Simulation summary

Q: What does HSE give for a Si vacancy near the interface of pseudomorphic Si0.5Ge0.5 on Si(001) (3.4 Å into the Si from interface 1, at a site bonded to 4 Si) (remark: one site in one model; the defect moves or rebonds away from this site; this method missed its lab check; includes rebonding)?
A: The defect level above the Si0.5Ge0.5 VBM for a change of charge from -1 to -2 with atoms frozen in the initial-state geometry is 0.65 eV, the relaxation energy after the vertical transition from charge -1 to -2 is 0.31 eV, the defect level above the Si0.5Ge0.5 VBM for a change of charge from -2 to -1 with atoms frozen in the initial-state geometry is 0.19 eV, the relaxation energy after the vertical transition from charge -2 to -1 is 0.15 eV and the ΔQ (-1/-2) is 3.6 amu^½ Å.